Simulation summary

At the RPBE//rev-vdW-DF2 level, the reaction SiH2I2* → SiH2I* + I* on Si-terminated tetragonal MoSi2(112) precovered with 4.0 N(CH3)2 per nm² (in-plane cell area 1.24 nm²) (remark: the barrier may be too high, as the path starts above the reactants' lowest state; the surface itself rearranges; the layer rearranges into a higher form than its reference, and a lower one may exist; DFT didn't follow the whole path) shows a reverse activation barrier from the separately adsorbed products of 2.34 eV, an energy of the transition state relative to the gas-phase reactant of 2.92 eV and an energy of the transition state less that on the clean surface, both relative to the gas of 2.56 eV.

According to optB88-vdW//rev-vdW-DF2, the reaction SiH3CH3* → SiH2CH3* + H* on Si-terminated Mo3Si(110) precovered with 11.1 C per nm² (1.35 nm² cell) (remark: the same calculation in rev-vdW-DF2 missed its lab check on clean surfaces' barriers; the surface itself rearranges; the layer rearranges into a lower form than its reference; the layer has a lower arrangement that the search missed; counts from the reactant's rearranged layer; may include a further rebuilding of the surface) has a reverse activation barrier from the separately adsorbed products of 1.29 eV.

According to optB88-vdW//rev-vdW-DF2, the reaction Si2Cl6* → 2 SiCl3* on Si-terminated NbSi2(10-12) precovered with 3.9 Si per nm² (1.53 nm² cell) (remark: the same calculation in rev-vdW-DF2 missed its lab check on clean surfaces' barriers; the surface itself rearranges; the search may have missed a lower arrangement of the layer; DFT didn't follow the whole path) has a reverse activation barrier from the separately adsorbed products of 1.96 eV.

According to RPBE//rev-vdW-DF2, *CH3CH2OH → *CH3CH2O + *H on CH2CHCH2*-precovered Mo(110), 2.7 CH2CHCH2* nm⁻² (in-plane cell area 1.12 nm²) has a reverse activation barrier from the separately adsorbed products of 1.64 eV and an energy of the transition state less that on the clean surface, both relative to the gas of 0.38 eV.